First-principles data

When scission of CH₂CH* into C₂H₂* and H* on the (011) face of PtSi terminated by Si (axes b < a < c) is calculated with RPBE//rev-vdW-DF2, the reaction barrier measured from the adsorbed reactant is 1.65 eV.

We ran r²SCAN+rVV10//rev-vdW-DF2 on the reaction CH3NH* → CH3* + NH* on Co/Si-terminated CoSi2(110) (remark: the same calculation in rev-vdW-DF2 missed its lab check) and found that its reaction barrier measured from the adsorbed reactant is 2.23 eV.

When the surface reaction C₂H₄(ads) → CH₂CH(ads) + H(ads) on Al/Sc-terminated Al₃Sc(111) initially covered with 13.8 N adatoms per nm² (1.16 nm² of surface per periodic cell) is calculated with RPBE//rev-vdW-DF2 (remark: the surface itself rearranges; the layer rearranges into a lower form than its reference; the layer has a lower arrangement that the search missed; the barrier may be too high, as the path starts above the reactants' lowest state; counts from the reactant's rearranged layer; the top may be too high, as its layer is in a higher form than the reactant's; the layer is metastable), the reaction barrier measured from the adsorbed reactant is 2.26 eV.

We ran rev-vdW-DF2 on the reaction CH2N* → HCN* + H* on Si-terminated C54-TiSi2(111) (remark: this method missed its lab check) and found that its reaction barrier measured from the adsorbed reactant is 0.55 eV.